Simulation summary

r2SCAN run on N4ScTi3 [R-3m, No. 166] finished: formation energy = -2.00 eV/atom